DFT results

orthorhombic ZnGeF4 [Pnma, #62] by r²SCAN -> calculated band gap E_g 5.09 eV
Ca3FeO5 [P63/mmc] by HSE06 -> calculated band gap E_g 1.44 eV
orthorhombic NaRuO3 [Imma, #74] by HSE06 -> calculated band gap E_g 1.12 eV
trigonal BeSiN2 [P3m1, #156] by HSE06 -> calculated band gap E_g 4.97 eV
Cs5Ag5ZnAs4 [P2/m] by HSE06 with spin-orbit coupling -> calculated band gap E_g 2.12 eV
Cd8Te7Se [F-43m] by r²SCAN+rVV10 -> calculated band gap E_g 0.98 eV
trigonal SrCd2O3 [P-3m1, #164] by HSE06 -> calculated band gap E_g 2.25 eV
hexagonal RbAg(NO3)F [P-6m2, #187] by HSE06 -> calculated band gap E_g 3.08 eV
monoclinic SiO2 [C2, #5] by r²SCAN -> calculated band gap E_g 6.34 eV; vs measured: SiO2 (α-quartz, P3121): band gap 8.9 eV
monoclinic ScSb3S6 [P21/m, #11] by r²SCAN+rVV10 -> calculated band gap E_g 1.24 eV
monoclinic Ca2La6YNi3N9 [C2/m, #12] by r²SCAN -> calculated band gap E_g 0.00 eV
triclinic KSiNH4F14 [P1, #1] by HSE06 -> calculated band gap E_g 6.87 eV